First-principles data

a-C72N16Si12 (2.751 g/cc) by r²SCAN+rVV10 (remark: a learned potential made the glass) => Young's modulus 330 GPa, mean coordination 3.27, mean bond length 1.544 Å, formation energy 0.249 eV/atom, pressure 5.5 GPa
amorphous Si92H8 at 2.414 g/cm³ by r²SCAN+rVV10 (remark: a learned potential made the glass) => Young's modulus 118 GPa, mean coordination 4.01, mean bond length 2.331 Å, formation energy 0.265 eV/atom, pressure 3.9 GPa
a-C55H10N15Si20 (2.856 g/cc) by r²SCAN+rVV10 (remark: a learned potential made the glass) => Young's modulus 302 GPa, mean coordination 3.51, mean bond length 1.639 Å, formation energy 0.0515 eV/atom, pressure 10 GPa
a-C55N15Si30 (2.835 g/cc) by r²SCAN+rVV10 (remark: a learned potential made the glass) => Young's modulus 277 GPa, mean coordination 3.54, mean bond length 1.721 Å, formation energy 0.0938 eV/atom, pressure -0.21 GPa
amorphous H40Si23C22N15 at 2.489 g/cm³ by r²SCAN+rVV10 (remark: a learned potential made the glass) => Young's modulus 173 GPa, mean coordination 3.75, mean bond length 1.778 Å, formation energy -0.243 eV/atom, pressure 11 GPa
a-N50Si43O7 (2.838 g/cc) by r²SCAN+rVV10 (remark: a learned potential made the glass) => Young's modulus 233 GPa, mean bond length 1.761 Å, formation energy -1.24 eV/atom, pressure -6.2 GPa
a-H35Si30N25O10 (2.206 g/cc) by r²SCAN+rVV10 (remark: a learned potential made the glass) => Young's modulus 78.3 GPa, mean bond length 1.723 Å, formation energy -0.925 eV/atom, pressure 2.3 GPa
amorphous B50Si50 at 2.318 g/cm³ by r²SCAN+rVV10 (remark: a learned potential made the glass) => Young's modulus 158 GPa, mean coordination 4.82, mean bond length 2.043 Å, formation energy 0.308 eV/atom, pressure -3.0 GPa
amorphous C75H25 at 2.070 g/cm³ by r²SCAN+rVV10 (remark: a learned potential made the glass) => Young's modulus 213 GPa, mean coordination 3.24, mean bond length 1.447 Å, formation energy 0.317 eV/atom, pressure 3.1 GPa
amorphous C45Si26B20N9 at 2.850 g/cm³ by r²SCAN+rVV10 (remark: a learned potential made the glass) => Young's modulus 307 GPa, mean coordination 3.74, mean bond length 1.734 Å, formation energy 0.105 eV/atom, pressure 3.0 GPa
a-B30C35N19Si16 (2.620 g/cc) by r²SCAN+rVV10 (remark: a learned potential made the glass) => Young's modulus 277 GPa, mean coordination 3.56, mean bond length 1.655 Å, formation energy -0.112 eV/atom, pressure -0.45 GPa
amorphous C80Si20 at 2.806 g/cm³ by r²SCAN+rVV10 (remark: a learned potential made the glass) => Young's modulus 323 GPa, mean coordination 3.59, mean bond length 1.681 Å, formation energy 0.555 eV/atom, pressure 4.8 GPa
a-C (3.219 g/cc) by r²SCAN+rVV10 (remark: a learned potential made the glass) => Young's modulus 827 GPa, mean coordination 3.80, mean bond length 1.531 Å, formation energy 0.580 eV/atom, pressure 7.0 GPa
a-C85H15 (2.559 g/cc) by r²SCAN+rVV10 (remark: a learned potential made the glass) => Young's modulus 422 GPa, mean coordination 3.42, mean bond length 1.493 Å, formation energy 0.430 eV/atom, pressure 6.9 GPa
a-C58B42 (1.859 g/cc) by r²SCAN+rVV10 (remark: a learned potential made the glass) => Young's modulus 188 GPa, mean coordination 3.37, mean bond length 1.563 Å, formation energy 0.442 eV/atom, pressure -4.7 GPa
a-C27H38N11Si24 (2.478 g/cc) by r²SCAN+rVV10 (remark: a learned potential made the glass) => Young's modulus 185 GPa, mean coordination 3.78, mean bond length 1.797 Å, formation energy -0.163 eV/atom, pressure 9.4 GPa
a-B20C52N16Si12 (3.275 g/cc) by r²SCAN+rVV10 (remark: a learned potential made the glass) => Young's modulus 525 GPa, mean coordination 3.92, mean bond length 1.637 Å, formation energy 0.146 eV/atom, pressure 17 GPa
a-H43Si30N17O10 (2.040 g/cc) by r²SCAN+rVV10 (remark: a learned potential made the glass) => Young's modulus 56.2 GPa, mean bond length 1.736 Å, formation energy -0.764 eV/atom, pressure 2.6 GPa
a-B58C8H5N29 (2.771 g/cc) by r²SCAN+rVV10 (remark: a learned potential made the glass) => Young's modulus 415 GPa, mean coordination 4.12, mean bond length 1.614 Å, formation energy -0.390 eV/atom, pressure 6.9 GPa